Simulation summary

Q: What does r²SCAN give for the (001) facet of VRhZn intermetallic in P4/nmm, #129 (top layer Zn, then Rh)?
A: The outer atoms move out from slab middle (Zn) is -0.04 Å.

Q: What does r²SCAN with HSE06 band edges give for the hydrogen interstitial in Zr2ON2 in P1, #1 (in the growth that favours it most)?
A: The formation energy with Fermi level at valence band top (charge +1) is -0.90 eV and the formation energy with Fermi level at valence band top (charge -1) is 3.11 eV.

Q: What does r²SCAN with HSE06 band edges give for O vacancy in fergusonite LuNbO4 in C2/c (site 8f at 0.25 0.03 0.79)?
A: The emission width at 300 K (hole capture at charge +1) is 0.65 eV.

Q: What does HSE06 give for arsenic substituting for germanium in GeSe2 (germanium(IV) selenide) in Fdd2, #43 (site 16b at 0.12 0.14 -0.02)?
A: The transition level above valence band (+1/0) is 1.40 eV, the transition level below conduction band (+1/0) is 1.08 eV, the transition level above valence band (0/-1) is 1.52 eV and the transition level below conduction band (0/-1) is 0.96 eV.

Task: estimate the r²SCAN+U result for the (001) facet of barium vanadium oxide (Ba2VO4) in I4/mmm, #139 (top layer BaO, then VO2).
Answer: tensile surface stress averaged over directions 1.0 N/m

Task: estimate the r²SCAN+rVV10 with HSE06 band edges result for a tellurium-site vacancy in In2TeSe4 in I4/m, #87 (in the growth that favours it most).
Answer: formation energy with Fermi level at valence band top (charge +2) 0.99 eV, formation energy with Fermi level at valence band top (charge 0) 1.73 eV and formation energy with Fermi level at valence band top (charge -2) 3.28 eV

Q: What does HSE06 give for the (010) facet of NaGa(NH2)4 (sodium gallium amide) in P21/c, #14 (top layer 2 H (out of N6H4), then N (out of NaGaNH2), 2 H, H, NaGaH2 (out of NaGaNH2), H, N6H2 (out of N6H4), H and NaGaNH2, from the bulk band edges)?
A: The ionization energy is 6.44 eV.

Task: estimate the r²SCAN with HSE06 band edges result for chlorine substituting for oxygen in ordered Hf0.75Zr0.25O2 in P-1, #2 (site 2i at 0.43 0.35 0.83) (remark: further charges may be stable).
Answer: transition level above valence band (+1/0) 4.61 eV and transition level below conduction band (+1/0) 0.90 eV

Q: What does r²SCAN+U give for the (010) surface of MnSiO3 in C2/c (ending in MnO2 over Mn)?
A: The outer atoms move out from slab middle (Mn) is -0.26 Å and the outer atoms move out from slab middle (O) is -0.07 Å.

Task: estimate the r²SCAN result for CdAsP(011) in I212121, #24 (top layer half a layer of Cd, then As).
Answer: mean surface energy 0.61 J/m² and mean tensile surface stress averaged over directions -0.4 N/m

Q: What does r²SCAN give for the (001) surface of CaRu2Al10 in Cmcm (ending in Al over Al and Ru2Al2)?
A: The work function is 4.37 eV.

Task: estimate the r²SCAN result for a neutral strontium-site vacancy in SrCuSeF in P4/nmm, #129 (Sr-rich).
Answer: defect formation energy 5.23 eV